PBEsol gives a thin film exposing the (001) face of AgSnMnTe3 (approximately 9 Å thick, indexed in the ordered unit cell, with Se on the outermost Te sites) a magnetic moment of 0.67 μB per atom. r2SCAN gives a thin film exposing the (11-20) face of FrCrSe2 (≈8-Å-thick layer, indices in the ordered crystal's lattice basis) an electron affinity of 2.76 eV. r2SCAN predicts that Zr6GaBi2 (space group P-62m) has a volume of 22.8 Å³ per atom. HSE06 predicts that the (11-20) RbWCl6 surface (space group R-3m) (slab thickness = 4.7 Å) has a calculated band gap of 0.00 eV. HSE06 predicts that the (100) MgSeO4 surface (space group I-4) (slab thickness = 8.1 Å) (remark: doubtful: it includes the strain energy of another functional's geometry) has a surface energy of 0.39 J/m². PBEsol gives the (11-20) PdSn surface (space group P63/mmc) (slab thickness = 8.1 Å) a calculated band gap of 0.00 eV. Measurements on bulk PdSn (B31, Pnma) find a band gap of 0 eV (a metal, no gap). r2SCAN predicts that Ir replacing Co (Ir_{Co}) in Co2HfSi2 (space group I4/mmm) (substituted fraction x = 1/10) has a lattice constant a of 3.725 Å, a lattice constant c of 9.592 Å, a mean distance from the doped site to its 4 nearest neighbours of 2.314 Å and a change in volume per atom of 1.876 %. PBEsol gives the (11-20) surface of PdAg5Sn2 (space group P3m1) (4.6 Å film) a mean distance to the nearest neighbour of 2.720 Å, a distance between the film's outermost nuclei of 3.636 Å and a shortest distance between two atoms of 2.620 Å. r2SCAN predicts that a neutral Cu monovacancy (V_{Cu}) (site 3 of 3) in Mg2ScCu9 (space group C2/m) (36-atom simulation cell) has a mean outward shift of the defect site's first shell of neighbours of -0.050 Å and a largest shift of a host atom of 0.087 Å. r2SCAN+rVV10 gives L10 NiFe (space group P4/mmm) a density of states within about 0.4 eV of the Fermi level of 0.610 states/eV per atom, a spin polarisation near the Fermi level of -56.25 % and a largest spin moment on one atom of 2.935 μB. Experimentally, Fe0.5Ni0.5 (alloy, Fm-3m) has an ordered moment of 2.6 μB (for Fe, neutron diffraction and magnetometry). PBEsol gives a neutral Zn vacancy (site 4 of 4) in Cd2Zn4S3Se3 (space group P3m1) (48-atom cell, from the pure elements) (remark: doubtful) a formation energy of 2.97 eV. r2SCAN predicts that CaAgAl6 (space group P4/mmm) has a lattice constant a of 4.257 Å and a lattice constant c of 8.775 Å.